Task: estimate the MACE-MPA-0 (machine-learned potential) result for tetragonal Li2InAlSe4 (I-4, #82).
Answer: modulus of rigidity (Hill average) 17.32 GPa, Hill-averaged Young's modulus 44.12 GPa, C11 44.71 GPa, C12 20.63 GPa, C13 28.39 GPa and C33 52.72 GPa

Q: What does BEEF-vdW give for NiPtAg2O4 (P2/m) (+3% uniaxial strain along [010])?
A: The lowest zone-center optical phonon frequency (negative if imaginary) is 22.46 cm⁻¹.

Task: estimate the hybrid DFT (HSE06) result for orthorhombic Ti4CoCuAl4 (Amm2, #38).
Answer: DOS within ~0.4 eV of EF 0.479 states/eV per atom, modulus of rigidity (Hill average) 80.53 GPa, Hill-averaged Young's modulus 200.1 GPa, maximum zone-centre phonon frequency ω_max of the modelled cell 348.8 cm⁻¹, polycrystalline Poisson's ratio ν (Hill average) 0.243 and polycrystalline longitudinal sound velocity 7.051 km s⁻¹

Task: estimate the HISS+SOC result for monoclinic RbKBi2F8 (C2/m, #12).
Answer: theoretical direct gap Eg,dir 5.986 eV